Computed values

We ran harmonic transition-state theory on RPBE//rev-vdW-DF2 on the reaction AlO* → Al* + O* on Mo(111) (remark: the barrier may be too low, as DFT didn't follow the whole path) and found that its log10 of the forward rate constant in s⁻¹ (200 °C) is 7.9, its log10 of the forward rate constant in s⁻¹ (300 °C) is 8.8, its log10 of the forward rate constant in s⁻¹ (400 °C) is 9.4 and its log10 of the backward rate constant in s⁻¹ (300 °C, per site at unit coverages) is 10.0. We ran harmonic transition-state theory on r2SCAN+rVV10//rev-vdW-DF2 on the reaction Ru(CH3CH)Cp(CO)2* → RuCp(CO)2* + CH3CH* on Ru(0001) (remark: the same calculation in rev-vdW-DF2 missed its lab check on barriers; the barrier may be too low, as DFT didn't follow the whole path) and found that its log10 of the forward rate constant in s⁻¹ (200 °C) is 12.7, its log10 of the forward rate constant in s⁻¹ (300 °C) is 12.8, its log10 of the forward rate constant in s⁻¹ (400 °C) is 12.8 and its log10 of the backward rate constant in s⁻¹ (300 °C, per site at unit coverages) is 3.0.